DFT results

* thermal ALD of RuAl on Al-terminated RuAl(100) from Ru(Me-amd)2(CO)2, then Al(CH3)3, then H2, doses: 10 Pa for 2 s then 100 Pa for 10 s then 100 Pa for 10 s, with 5 s purges, Me-amd: N,N'-dimethylacetamidinate: a mean-field microkinetic model on RPBE//rev-vdW-DF2 (worse than guessing on published processes) (remark: this model missed its lab check; depends on steps whose barriers are unknown; growth from the precursor alone may be false; the precursor already loosens a ligand as it lands; the model has no sink for the precursor's carbon, so any that stays limits growth; no growth of RuAl; that may be false, as this functional puts deposition too far uphill; not yet steady) net GPC (Al, 300 °C) 0.054 atoms/nm², net GPC (Ru, 300 °C) 0.00 atoms/nm²
* thermal ALD of Al3Ti on Al-terminated Al3Ti(110) from Ti(CH3)Cl3, then AlI3, then H2, doses: 10 Pa for 2 s then 100 Pa for 10 s then 100 Pa for 10 s, with 5 s purges: a mean-field microkinetic model on RPBE//rev-vdW-DF2 (worse than guessing on published processes) (remark: this model missed its lab check; the model has no sink for the precursor's carbon, so any that stays limits growth; saturation is unsure, as dense layers rebuild the surface; no growth of Al3Ti; that may be false, as this functional puts deposition too far uphill) net GPC (Al, 100 °C) 0.00 atoms/nm², net GPC (Ti, 100 °C) 0.00 atoms/nm², net GPC (Al, 200 °C) -0.054 atoms/nm², net GPC (Ti, 200 °C) -0.018 atoms/nm²
* thermal Al3Sc ALD on Al3Sc(111) (Al/Sc termination) with the pulse sequence Sc(Me-amd)3 → Al(CH3)2Cl → H2, doses: 10 Pa for 2 s then 100 Pa for 10 s then 100 Pa for 10 s, with 5 s purges, Me-amd: N,N'-dimethylacetamidinate: a mean-field microkinetic model on RPBE//rev-vdW-DF2 (worse than guessing on published processes) (remark: this model missed its lab check; the precursor already loosens a ligand as it lands; the model has no sink for the precursor's carbon, so any that stays limits growth; saturation is unsure, as dense layers rebuild the surface; etching; that may be false, as this functional puts deposition too far uphill; the amount may depend on the film's assumed reach; etching may be this functional's error) net GPC (Al, 300 °C) -11 atoms/nm², net GPC (Sc, 300 °C) -3.8 atoms/nm², net GPC (Al, 400 °C) -11 atoms/nm², net GPC (Sc, 400 °C) -3.8 atoms/nm²
* NiAl film grown by thermal ALD from successive NiCl2, AlI3 and H2 exposures, in that order, on Al/Ni-terminated NiAl(110), doses: 10 Pa for 2 s then 100 Pa for 10 s then 100 Pa for 10 s, with 5 s purges: a mean-field microkinetic model on RPBE//rev-vdW-DF2 (worse than guessing on published processes) (remark: this model missed its lab check; growth from the precursor alone may be false; self-limited growth, off the film's composition; the amount may depend on the film's assumed reach) net GPC (Al, 400 °C) 2.2 atoms/nm², net GPC (Ni, 400 °C) 3.6 atoms/nm²
* thermal ALD of RhAl on Al/Rh-terminated RhAl(110) from Rh(Me-amd)(CO)2, then Al(CH3CH(CH2)CH3)3, doses: 10 Pa for 2 s then 100 Pa for 10 s, with 5 s purges, Me-amd: N,N'-dimethylacetamidinate: a mean-field microkinetic model on r2SCAN+rVV10//rev-vdW-DF2 (worse than guessing on published processes) (remark: this model missed its lab check; growth from the precursor alone may be false; the precursor already loosens a ligand as it lands; the model has no sink for the precursor's carbon, so any that stays limits growth; unlimited, CVD-like growth from an endless supply of gas, off the film's composition, with solid C favoured) net GPC (Al, 400 °C) 1100 atoms/nm², net GPC (Rh, 400 °C) 120000 atoms/nm²
* thermal ALD Al3Ta film deposited on the Al-terminated Al3Ta(110) substrate by dosing Ta(CH3)3Cl2 before Al(CH3CH(CH2)CH3)3 in each cycle, doses: 10 Pa for 2 s then 100 Pa for 10 s, with 5 s purges: a mean-field microkinetic model on r2SCAN+rVV10//rev-vdW-DF2 (worse than guessing on published processes) (remark: this model missed its lab check; growth from the precursor alone may be false; the model has no sink for the precursor's carbon, so any that stays limits growth; saturation is unsure, as dense layers rebuild the surface; the cycles deposit an excess of the co-reactant's metal, off the film's composition, with solid Al4C3 favoured; the co-reactant alone keeps depositing its own metal) net GPC (Al, 200 °C) 3400 atoms/nm², net GPC (Ta, 200 °C) 3.2 atoms/nm²
* thermal ALD of TiAl on Al-terminated γ-TiAl(110) from Ti(N(CH3)2)2Cl2, then AlI3, then H2, doses: 10 Pa for 2 s then 100 Pa for 10 s then 100 Pa for 10 s, with 5 s purges: a mean-field microkinetic model on optB88-vdW//rev-vdW-DF2 (worse than guessing on published processes) (remark: this model missed its lab check; growth from the precursor alone may be false; the model has no sink for the precursor's carbon, so any that stays limits growth; saturation is unsure, as dense layers rebuild the surface; etching, with solid TiC favoured; that may be false, as this functional puts deposition too far uphill; the amount may depend on the film's assumed reach) net GPC (Al, 300 °C) -3.5 atoms/nm², net GPC (Ti, 300 °C) -3.5 atoms/nm²
* Ir(acac)(CO)2/purge/Al(CH3)3/purge/H2/purge cycle for thermal IrAl ALD on the Al/Ir-terminated IrAl(110) substrate, doses: 10 Pa for 2 s then 100 Pa for 10 s then 100 Pa for 10 s, with 5 s purges, acac: acetylacetonate: a mean-field microkinetic model on rev-vdW-DF2 (worse than guessing on published processes) (remark: this model missed its lab check; growth from the precursor alone may be false; the model has no sink for the precursor's carbon, so any that stays limits growth; no growth of IrAl, with solid C favoured; that may be false, as this functional puts deposition too far uphill; not yet steady) net GPC (Al, 200 °C) 0.044 atoms/nm², net GPC (Ir, 200 °C) 0.025 atoms/nm²
* thermal ALD of CoAl on Al/Co-terminated CoAl(110) from Co(acac)2, then Al(CH3CH(CH2)CH3)3, doses: 10 Pa for 2 s then 100 Pa for 10 s, with 5 s purges, acac: acetylacetonate: a mean-field microkinetic model on RPBE//rev-vdW-DF2 (worse than guessing on published processes) (remark: this model missed its lab check; the model has no sink for the precursor's carbon, so any that stays limits growth; no growth of CoAl; that may be false, as this functional puts deposition too far uphill) net GPC (Al, 400 °C) 0.00 atoms/nm², net GPC (Co, 400 °C) 0.00 atoms/nm²
* thermal ALD of CuAl2 on Al-terminated θ-CuAl2(001) from Cu(hfac)(vtms), then AlI3, then H2, doses: 10 Pa for 2 s then 100 Pa for 10 s then 100 Pa for 10 s, with 5 s purges, hfac: hexafluoroacetylacetonate, vtms: vinyltrimethylsilane, SiC5H12: a mean-field microkinetic model on RPBE//rev-vdW-DF2 (worse than guessing on published processes) (remark: this model missed its lab check; the model has no sink for the precursor's carbon, so any that stays limits growth; saturation is unsure, as dense layers rebuild the surface; no growth of CuAl2, with solid C favoured; that may be false, as this functional puts deposition too far uphill; not yet steady) net GPC (Al, 200 °C) -0.052 atoms/nm², net GPC (Cu, 200 °C) -0.025 atoms/nm², net GPC (Al, 300 °C) -0.055 atoms/nm², net GPC (Cu, 300 °C) -0.028 atoms/nm²